r2SCAN meta-GGA gives oxygen interstitial near the heterointerface of an amorphous HfO2 film on amorphous InGaZn4O7 (depth of 1.2 Å in amorphous HfO2 from interface 1, 2 O neighbor(s) in charge state +2, 2 Hf and 1 Zn neighbor(s) in charge state -2) (remark: one site in one model; the glass itself may hold the carrier; includes a wider rearrangement of the stack; the defect moves or rebonds away from this site; the same calculation in HSE06 missed its lab check) a transition level above valence band of amorphous InGaZn4O7 (0/-2) of 0.97 eV. r2SCAN meta-GGA gives V_O+NH near the interface of amorphous Al2O3 on amorphous InGaZn4O7 (in the amorphous Al2O3, 0.1 Å away from interface 1) (remark: one site in one model; the passivant doesn't stay bonded at the defect; includes a wider rearrangement of the stack; the same calculation in HSE06 missed its lab check) a transition level above valence band of amorphous InGaZn4O7 (+2/0) of 0.54 eV.